Relaxed structures from a DFT study of a free-standing (001) film of 6 cation layers cut from monoclinic (P21/c) HfO2; 2×1 cell, bare, doped with 1 Nb for Hf and 1 N for O per 53 Å² cell

They can include metastable forms, forms that only their symmetry keeps from distorting, and reference structures, such as a clean host or a free molecule. Many lattices were held, and may come from another functional. Learned potentials proposed many of the starting structures, and made any amorphous part.

A film (23 Hf, 1 N, 1 Nb and 47 O atoms), relaxed in r2SCAN+rVV10:
72
Lattice="10.1736 0 0 0 5.1829 0 0 0 29.2" pbc="T T F"
O 4.044 1.514 7.008
O 9.13 1.514 7.01
O 1.263 4.169 7.342
O 6.351 4.168 7.345
Hf 2.819 0.239 7.916
Hf 7.906 0.239 7.918
Hf 0.09 2.771 8.157
Hf 5.176 2.77 8.157
O 1.585 1.544 8.668
O 6.673 1.544 8.67
O 3.6 3.875 9.062
O 8.687 3.876 9.066
O 3.956 1.211 9.574
O 9.043 1.212 9.577
O 0.828 3.526 10.075
O 5.912 3.522 10.08
Hf 2.487 2.372 10.475
Hf 7.573 2.371 10.479
Hf 4.733 4.957 10.86
Hf 9.818 4.955 10.861
O 6.366 0.944 11.249
O 1.276 0.949 11.25
O 3.157 3.873 11.798
O 8.243 3.873 11.803
O 3.612 1.345 12.139
O 8.698 1.345 12.147
O 0.399 4.256 12.733
O 5.481 4.266 12.741
Hf 2.072 0.229 13.085
Hf 7.159 0.229 13.091
Hf 4.288 2.811 13.496
Hf 9.371 2.817 13.501
O 5.964 1.679 13.845
O 0.86 1.663 13.855
O 2.731 3.919 14.445
O 7.815 3.924 14.455
O 3.197 1.265 14.742
O 8.287 1.271 14.76
O 5.054 3.508 15.361
O 10.148 3.531 15.356
Hf 1.637 2.373 15.703
Hf 6.731 2.38 15.707
Hf 3.852 4.956 16.109
Hf 8.955 4.971 16.128
O 5.533 0.924 16.46
O 0.433 0.955 16.503
O 2.311 3.845 17.054
O 7.402 3.856 17.066
O 2.775 1.311 17.368
O 7.851 1.328 17.414
O 9.736 4.248 17.966
O 4.636 4.257 17.958
Hf 6.27 0.229 18.331
Hf 1.224 0.23 18.377
Hf 3.423 2.779 18.707
Hf 8.526 2.834 18.725
O 5.134 1.697 19.122
O 10.151 1.653 19.159
O 1.94 3.887 19.604
O 7.038 3.969 19.641
N 2.351 1.245 20.132
O 7.406 1.321 20.17
O 4.343 3.694 20.514
O 9.443 3.677 20.532
Hf 0.774 2.407 20.99
Hf 5.859 2.471 21.02
Nb 3.154 5.033 21.202
Hf 8.221 4.978 21.293
O 4.616 1.01 21.841
O 9.731 1.082 21.869
O 1.96 3.952 22.143
O 6.962 3.704 22.192

A film (23 Hf, 1 N, 1 Nb and 47 O atoms), relaxed in r2SCAN+rVV10:
72
Lattice="10.1736 0 0 0 5.1829 0 0 0 29.2" pbc="T T F"
O 4.041 1.524 7.013
O 9.128 1.524 7.015
O 1.259 4.18 7.351
O 6.346 4.18 7.352
Hf 2.817 0.249 7.921
Hf 7.904 0.249 7.923
Hf 0.086 2.78 8.163
Hf 5.173 2.779 8.163
O 1.584 1.556 8.672
O 6.671 1.556 8.673
O 3.596 3.884 9.069
O 8.683 3.885 9.071
O 3.955 1.22 9.578
O 9.041 1.221 9.581
O 0.823 3.532 10.084
O 5.908 3.53 10.086
Hf 2.485 2.381 10.48
Hf 7.571 2.381 10.483
Hf 4.73 4.966 10.865
Hf 9.816 4.966 10.866
O 1.277 0.953 11.251
O 6.366 0.95 11.251
O 3.153 3.882 11.805
O 8.239 3.882 11.807
O 3.611 1.355 12.142
O 8.697 1.355 12.148
O 0.391 4.274 12.745
O 5.477 4.277 12.748
Hf 2.071 0.239 13.089
Hf 7.158 0.237 13.093
Hf 4.284 2.82 13.5
Hf 9.37 2.824 13.504
O 0.87 1.687 13.845
O 5.962 1.69 13.843
O 2.725 3.928 14.455
O 7.812 3.931 14.458
O 3.198 1.27 14.744
O 8.285 1.276 14.758
O 5.046 3.511 15.369
O 10.139 3.526 15.367
Hf 1.642 2.385 15.703
Hf 6.725 2.386 15.705
Hf 3.847 4.963 16.119
Hf 8.95 4.976 16.127
O 0.443 0.947 16.472
O 5.532 0.924 16.457
O 2.304 3.855 17.07
O 7.392 3.858 17.065
O 2.783 1.329 17.368
O 7.844 1.331 17.407
O 4.632 4.268 17.974
O 9.723 4.272 17.974
Hf 6.264 0.236 18.327
Hf 1.225 0.255 18.357
Hf 3.41 2.796 18.741
Hf 8.523 2.834 18.709
O 5.136 1.705 19.122
O 10.145 1.675 19.097
O 1.94 3.961 19.627
O 7.08 4.005 19.641
N 2.285 1.329 20.127
O 7.424 1.324 20.203
O 9.465 3.611 20.542
O 4.321 3.657 20.554
Nb 0.805 2.348 20.964
Hf 5.797 2.395 21.047
Hf 8.182 4.893 21.249
Hf 3.046 4.951 21.277
O 9.9 1.053 21.794
O 4.627 0.999 21.856
O 1.765 3.546 22.132
O 6.969 3.675 22.187

A film (23 Hf, 1 N, 1 Nb and 47 O atoms), relaxed in r2SCAN+rVV10:
72
Lattice="10.1736 0 0 0 5.1829 0 0 0 29.3" pbc="T T F"
O 4.071 1.509 7.024
O 9.158 1.508 7.021
O 1.292 4.16 7.353
O 6.373 4.165 7.372
Hf 2.847 0.23 7.929
Hf 7.936 0.235 7.933
Hf 0.119 2.764 8.169
Hf 5.201 2.761 8.178
O 1.612 1.534 8.682
O 6.704 1.542 8.682
O 3.625 3.867 9.079
O 8.713 3.868 9.082
O 3.984 1.201 9.587
O 9.074 1.205 9.586
O 0.86 3.523 10.08
O 5.929 3.5 10.113
Hf 2.514 2.365 10.488
Hf 7.602 2.361 10.493
Hf 9.845 4.945 10.871
Hf 4.759 4.952 10.88
O 1.297 0.947 11.268
O 6.405 0.92 11.254
O 3.183 3.865 11.816
O 8.267 3.864 11.82
O 3.638 1.342 12.144
O 8.73 1.335 12.152
O 0.437 4.225 12.728
O 5.489 4.287 12.784
Hf 2.101 0.212 13.091
Hf 7.19 0.224 13.106
Hf 4.312 2.802 13.514
Hf 9.399 2.804 13.51
O 6.009 1.705 13.829
O 0.871 1.623 13.888
O 2.749 3.908 14.471
O 7.841 3.904 14.469
O 3.225 1.25 14.72
O 8.316 1.244 14.764
O 0.018 3.549 15.341
O 5.049 3.458 15.419
Hf 1.662 2.361 15.703
Hf 6.764 2.375 15.711
Hf 8.964 4.936 16.149
Hf 3.89 4.978 16.119
O 5.608 0.864 16.412
O 0.394 0.994 16.564
O 7.419 3.843 17.08
O 2.311 3.867 17.087
O 2.798 1.35 17.283
O 7.886 1.309 17.399
O 9.806 4.085 17.959
O 4.591 4.384 18.035
Hf 1.286 0.181 18.32
Hf 6.29 0.249 18.336
Hf 3.385 2.852 18.734
Hf 8.571 2.739 18.751
O 5.134 1.802 18.992
O 9.97 1.263 19.325
O 7.051 3.874 19.595
O 1.931 4.007 19.746
N 2.339 1.366 19.869
O 7.319 1.202 20.101
O 4.212 3.647 20.648
O 9.436 3.409 20.668
Hf 5.832 2.505 20.927
Nb 3.16 0.148 21.071
Hf 0.561 1.862 21.077
Hf 8.109 4.796 21.252
O 4.724 1.022 21.704
O 9.382 0.873 22.064
O 6.86 3.647 22.211
O 1.852 0.522 22.279

A film (23 Hf, 1 N, 1 Nb and 47 O atoms), relaxed in r2SCAN+rVV10:
72
Lattice="10.1736 0 0 0 5.1829 0 0 0 29.2" pbc="T T F"
O 4.046 1.53 7.012
O 9.134 1.529 7.009
O 1.268 4.184 7.345
O 6.353 4.185 7.341
Hf 2.821 0.256 7.92
Hf 7.908 0.255 7.916
Hf 0.093 2.787 8.157
Hf 5.179 2.788 8.157
O 1.587 1.56 8.673
O 6.674 1.56 8.67
O 3.603 3.892 9.067
O 8.69 3.891 9.062
O 3.958 1.229 9.58
O 9.045 1.228 9.575
O 0.83 3.541 10.079
O 5.92 3.546 10.073
Hf 2.488 2.388 10.482
Hf 7.576 2.389 10.476
Hf 4.732 4.97 10.861
Hf 9.823 4.974 10.86
O 1.282 0.963 11.255
O 6.359 0.97 11.254
O 3.158 3.888 11.804
O 8.249 3.89 11.796
O 8.699 1.362 12.139
O 3.616 1.358 12.151
O 0.401 4.277 12.738
O 5.491 4.264 12.731
Hf 2.079 0.24 13.093
Hf 7.156 0.246 13.084
Hf 4.298 2.823 13.508
Hf 9.376 2.832 13.494
O 0.87 1.683 13.851
O 5.954 1.67 13.873
O 7.822 3.941 14.445
O 2.733 3.928 14.455
O 8.289 1.286 14.734
O 3.197 1.277 14.763
O 5.069 3.54 15.358
O 10.138 3.521 15.362
Hf 1.632 2.384 15.703
Hf 6.748 2.393 15.733
Hf 3.87 4.97 16.12
Hf 8.93 5.006 16.091
O 0.468 0.9 16.474
O 5.515 0.965 16.5
O 7.396 3.934 17.038
O 2.313 3.858 17.063
O 2.761 1.317 17.417
N 7.904 1.42 17.448
O 4.667 4.224 17.947
O 9.733 4.16 17.943
Hf 1.213 0.212 18.339
Hf 6.324 0.244 18.344
Nb 8.536 2.798 18.628
Hf 3.463 2.816 18.71
O 10.124 1.648 19.097
O 5.056 1.61 19.161
O 1.952 3.921 19.617
O 7.108 3.851 19.555
O 2.261 1.24 20.118
O 7.343 1.194 20.178
O 4.335 3.617 20.538
O 9.417 3.577 20.512
Hf 0.723 2.359 21.039
Hf 5.782 2.327 21.056
Hf 3.063 4.892 21.284
Hf 8.187 4.87 21.281
O 9.737 0.947 21.849
O 4.576 0.981 21.894
O 1.85 3.607 22.191
O 6.93 3.617 22.163

A film (23 Hf, 1 N, 1 Nb and 47 O atoms), relaxed in r2SCAN+rVV10:
72
Lattice="10.1736 0 0 0 5.1829 0 0 0 29.2" pbc="T T F"
O 4.029 1.474 7.01
O 9.115 1.475 7.011
O 1.247 4.131 7.345
O 6.333 4.131 7.35
Hf 2.804 0.2 7.918
Hf 7.891 0.201 7.92
Hf 0.074 2.732 8.158
Hf 5.16 2.73 8.16
O 1.57 1.506 8.668
O 6.658 1.507 8.67
O 3.583 3.835 9.065
O 8.67 3.837 9.067
O 3.941 1.171 9.576
O 9.028 1.174 9.579
O 0.811 3.485 10.077
O 5.893 3.477 10.086
Hf 2.47 2.332 10.477
Hf 7.557 2.33 10.482
Hf 4.716 4.916 10.862
Hf 9.8 4.914 10.86
O 1.26 0.907 11.248
O 6.355 0.896 11.246
O 3.141 3.83 11.8
O 8.227 3.831 11.803
O 3.596 1.303 12.142
O 8.684 1.303 12.151
O 0.381 4.219 12.733
O 5.462 4.23 12.746
Hf 2.052 0.191 13.084
Hf 7.145 0.188 13.093
Hf 4.274 2.77 13.495
Hf 9.36 2.776 13.503
O 0.857 1.635 13.85
O 5.949 1.641 13.833
O 2.715 3.884 14.448
O 7.798 3.879 14.449
O 3.182 1.227 14.75
O 8.272 1.228 14.775
O 5.029 3.452 15.369
O 10.141 3.495 15.35
Hf 1.627 2.343 15.711
Hf 6.721 2.338 15.706
Hf 3.824 4.915 16.097
Hf 8.925 4.908 16.139
O 5.539 0.844 16.432
O 0.416 0.916 16.476
O 7.441 3.737 17.042
O 2.321 3.812 17.063
O 2.765 1.291 17.4
O 7.789 1.238 17.474
O 4.674 4.229 17.941
O 9.741 4.22 17.959
Nb 6.158 0.3 18.338
Hf 1.16 0.247 18.352
Hf 3.428 2.805 18.742
Hf 8.476 2.831 18.762
N 5.167 1.613 19.129
O 10.163 1.682 19.133
O 1.978 4.014 19.624
O 7.087 4.207 19.571
O 2.332 1.366 20.125
O 7.514 1.529 20.299
O 4.347 3.685 20.524
O 9.427 3.703 20.53
Hf 0.756 2.481 21.044
Hf 5.816 2.455 21.106
Hf 3.115 4.999 21.28
Hf 8.232 5.054 21.286
O 4.624 1.084 21.92
O 9.828 1.063 21.891
O 1.898 3.729 22.19
O 6.951 3.815 22.162

A film (23 Hf, 1 N, 1 Nb and 47 O atoms), relaxed in r2SCAN+rVV10:
72
Lattice="10.1736 0 0 0 5.1829 0 0 0 29.2" pbc="T T F"
O 4.055 1.529 7.005
O 9.141 1.529 7.002
O 1.279 4.183 7.329
O 6.363 4.184 7.333
Hf 2.829 0.254 7.911
Hf 7.915 0.256 7.91
Hf 0.103 2.788 8.145
Hf 5.188 2.788 8.149
O 1.593 1.557 8.664
O 6.68 1.558 8.667
O 3.614 3.892 9.056
O 8.701 3.893 9.053
O 3.965 1.23 9.574
O 9.052 1.232 9.57
O 0.845 3.55 10.058
O 5.93 3.548 10.066
Hf 2.496 2.389 10.472
Hf 7.583 2.388 10.472
Hf 9.832 4.972 10.848
Hf 4.744 4.973 10.854
O 1.283 0.973 11.25
O 6.37 0.972 11.253
O 3.172 3.889 11.792
O 8.259 3.889 11.79
O 3.62 1.359 12.145
O 8.708 1.356 12.141
O 0.422 4.26 12.708
O 5.502 4.269 12.726
Hf 2.082 0.243 13.085
Hf 7.167 0.249 13.088
Hf 4.298 2.832 13.494
Hf 9.388 2.832 13.483
O 0.873 1.671 13.859
O 5.958 1.677 13.862
O 2.749 3.941 14.443
O 7.836 3.937 14.436
O 3.21 1.29 14.76
O 8.292 1.294 14.76
O 5.075 3.545 15.349
O 0.01 3.57 15.309
Hf 1.649 2.396 15.705
Hf 6.737 2.401 15.712
Hf 3.888 4.988 16.12
Hf 8.963 4.97 16.102
O 0.442 0.967 16.493
O 5.556 0.961 16.507
O 7.377 3.91 17.028
O 2.347 3.874 17.051
O 2.781 1.334 17.399
O 7.887 1.394 17.441
N 9.76 4.131 17.944
O 4.681 4.244 17.963
Hf 1.221 0.223 18.342
Hf 6.327 0.229 18.375
Hf 3.467 2.825 18.712
Nb 8.65 2.895 18.659
O 5.066 1.618 19.149
O 10.099 1.59 19.146
O 1.963 3.92 19.618
O 7.137 3.863 19.569
O 2.27 1.236 20.127
O 7.284 1.135 20.233
O 9.408 3.536 20.544
O 4.34 3.61 20.541
Hf 0.717 2.311 21.066
Hf 5.768 2.298 21.076
Hf 8.165 4.842 21.309
Hf 3.051 4.866 21.29
O 9.734 0.908 21.883
O 4.549 0.965 21.907
O 1.844 3.574 22.198
O 6.912 3.586 22.186

A film (23 Hf, 1 N, 1 Nb and 47 O atoms), relaxed in r2SCAN+rVV10:
72
Lattice="10.1736 0 0 0 5.1829 0 0 0 29.2" pbc="T T F"
O 4.031 1.486 7.011
O 9.116 1.485 7.018
O 1.25 4.139 7.347
O 6.337 4.14 7.353
Hf 2.807 0.21 7.92
Hf 7.893 0.21 7.928
Hf 0.075 2.743 8.163
Hf 5.163 2.739 8.163
O 1.57 1.514 8.674
O 6.661 1.516 8.68
O 3.588 3.846 9.065
O 8.671 3.844 9.073
O 3.943 1.181 9.575
O 9.031 1.183 9.587
O 0.815 3.501 10.08
O 5.9 3.493 10.088
Hf 2.469 2.341 10.476
Hf 7.564 2.347 10.486
Hf 4.719 4.926 10.863
Hf 9.813 4.932 10.875
O 1.265 0.926 11.267
O 6.35 0.92 11.257
O 3.145 3.839 11.802
O 8.229 3.851 11.813
O 3.602 1.315 12.126
O 8.683 1.319 12.155
O 0.39 4.227 12.743
O 5.458 4.248 12.753
Hf 2.08 0.194 13.11
Hf 7.135 0.206 13.091
Hf 4.256 2.757 13.482
Hf 9.37 2.79 13.505
O 0.85 1.629 13.861
O 5.966 1.694 13.85
O 2.707 3.83 14.439
O 7.794 3.895 14.461
N 3.242 1.149 14.801
O 8.261 1.246 14.768
O 10.138 3.506 15.353
O 5.024 3.573 15.372
Hf 1.66 2.333 15.695
Hf 6.721 2.37 15.701
Nb 3.829 4.966 16.031
Hf 8.942 4.938 16.109
O 5.472 0.903 16.435
O 0.403 0.938 16.489
O 2.344 3.907 16.994
O 7.373 3.853 17.058
O 2.738 1.346 17.42
O 7.801 1.331 17.391
O 4.604 4.297 17.939
O 9.722 4.231 17.952
Hf 6.251 0.238 18.334
Hf 1.165 0.256 18.341
Hf 3.432 2.847 18.705
Hf 8.494 2.824 18.722
O 5.093 1.703 19.099
O 10.139 1.657 19.139
O 1.946 3.977 19.598
O 7.028 3.991 19.622
O 2.29 1.32 20.137
O 7.387 1.326 20.139
O 4.319 3.663 20.518
O 9.4 3.658 20.529
Hf 0.718 2.427 21.043
Hf 5.814 2.436 21.036
Hf 3.08 4.964 21.271
Hf 8.17 4.965 21.284
O 4.635 1.035 21.841
O 9.718 1.036 21.869
O 1.853 3.693 22.178
O 6.941 3.692 22.189

A film (23 Hf, 1 N, 1 Nb and 47 O atoms), relaxed in r2SCAN+rVV10:
72
Lattice="10.1736 0 0 0 5.1829 0 0 0 29.2" pbc="T T F"
O 4.031 1.527 7.015
O 9.127 1.524 7.015
O 1.261 4.176 7.344
O 6.342 4.181 7.348
Hf 7.9 0.25 7.922
Hf 2.81 0.25 7.925
Hf 0.084 2.783 8.161
Hf 5.169 2.782 8.161
O 1.571 1.548 8.686
O 6.666 1.557 8.671
O 3.594 3.886 9.071
O 8.681 3.885 9.066
O 3.947 1.222 9.58
O 9.036 1.224 9.582
O 5.907 3.534 10.079
O 0.832 3.557 10.073
Hf 2.48 2.386 10.483
Hf 7.566 2.384 10.478
Hf 4.724 4.963 10.866
Hf 9.821 4.975 10.869
O 6.36 0.954 11.249
O 1.252 0.996 11.286
O 3.146 3.884 11.812
O 8.239 3.889 11.8
O 3.61 1.35 12.135
O 8.686 1.36 12.148
O 0.396 4.265 12.737
O 5.48 4.266 12.736
Hf 2.081 0.247 13.109
Hf 7.147 0.231 13.081
Hf 4.261 2.808 13.508
Hf 9.368 2.829 13.491
O 5.953 1.676 13.846
O 0.815 1.652 13.894
O 2.706 3.923 14.453
O 7.838 3.921 14.457
N 3.121 1.323 14.809
O 8.281 1.261 14.761
O 0.035 3.517 15.343
O 5.081 3.542 15.341
Nb 1.685 2.281 15.679
Hf 6.71 2.359 15.696
Hf 3.833 4.943 16.098
Hf 8.952 4.934 16.086
O 5.52 0.919 16.475
O 0.471 0.96 16.455
O 2.311 3.718 17.01
O 7.416 3.829 17.046
O 2.753 1.234 17.449
O 7.865 1.292 17.399
O 9.742 4.23 17.926
O 4.636 4.214 17.953
Hf 6.278 0.206 18.324
Hf 1.179 0.207 18.371
Hf 3.449 2.777 18.716
Hf 8.525 2.801 18.705
O 0.007 1.64 19.128
O 5.096 1.625 19.131
O 1.982 3.949 19.607
O 7.056 3.947 19.613
O 7.415 1.289 20.127
O 2.311 1.284 20.16
O 4.338 3.604 20.532
O 9.439 3.64 20.509
Hf 0.74 2.396 21.05
Hf 5.84 2.387 21.04
Hf 3.116 4.922 21.281
Hf 8.192 4.928 21.272
O 4.672 0.985 21.859
O 9.733 1.008 21.862
O 6.975 3.647 22.182
O 1.875 3.661 22.185

A film (23 Hf, 1 N, 1 Nb and 47 O atoms), relaxed in r2SCAN+rVV10:
72
Lattice="10.1736 0 0 0 5.1829 0 0 0 29.2" pbc="T T F"
O 4.055 1.524 7.027
O 9.132 1.538 7.008
O 1.274 4.184 7.36
O 6.354 4.18 7.351
Hf 2.831 0.251 7.936
Hf 7.907 0.258 7.914
Hf 0.096 2.785 8.165
Hf 5.189 2.782 8.176
O 1.592 1.557 8.682
O 6.68 1.552 8.688
O 3.605 3.883 9.085
O 8.699 3.901 9.066
O 3.961 1.223 9.594
O 9.054 1.232 9.559
O 0.82 3.52 10.102
O 5.927 3.543 10.088
Hf 2.484 2.379 10.488
Hf 7.602 2.393 10.502
Hf 9.808 4.995 10.845
Hf 4.751 4.966 10.872
O 1.309 0.906 11.257
O 6.368 0.975 11.264
O 3.157 3.882 11.818
O 8.236 3.956 11.786
O 3.61 1.349 12.163
N 8.77 1.451 12.189
O 5.499 4.259 12.737
O 0.38 4.192 12.759
Hf 2.087 0.215 13.087
Hf 7.204 0.252 13.077
Nb 9.372 2.785 13.423
Hf 4.311 2.819 13.496
O 0.836 1.685 13.821
O 5.947 1.651 13.866
O 7.869 3.849 14.39
O 2.726 3.898 14.454
O 3.168 1.24 14.746
O 8.286 1.227 14.771
O 10.122 3.445 15.359
O 5.068 3.51 15.359
Hf 6.73 2.341 15.703
Hf 1.636 2.358 15.705
Hf 3.853 4.94 16.115
Hf 8.96 4.919 16.103
O 0.467 0.873 16.445
O 5.521 0.915 16.476
O 7.407 3.827 17.037
O 2.317 3.817 17.059
O 2.774 1.292 17.405
O 7.86 1.291 17.403
O 4.651 4.217 17.952
O 9.74 4.217 17.952
Hf 1.202 0.202 18.341
Hf 6.287 0.207 18.339
Hf 3.448 2.789 18.725
Hf 8.533 2.789 18.718
O 0.022 1.64 19.113
O 5.104 1.634 19.13
O 1.976 3.948 19.626
O 7.063 3.947 19.617
O 2.332 1.283 20.139
O 7.418 1.284 20.137
O 4.347 3.615 20.535
O 9.432 3.612 20.529
Hf 0.756 2.388 21.041
Hf 5.841 2.386 21.046
Hf 3.112 4.919 21.286
Hf 8.2 4.919 21.279
O 4.667 0.989 21.862
O 9.757 0.987 21.852
O 1.887 3.643 22.192
O 6.975 3.646 22.188
